Calculated properties

We ran DFT-r2SCAN on the F<sub>i</sub>–Si<sub>Ge</sub> center in germanium-I (C3v-symmetric defect of charge -1, computed at the measured unit-cell dimensions) (remark: the cell may be too small; may depend on the cell's size and k-points) and found that its d(Si–F) at the defect is 1.781 Å and its total magnetic moment (spin contribution) is 0 Bohr magnetons.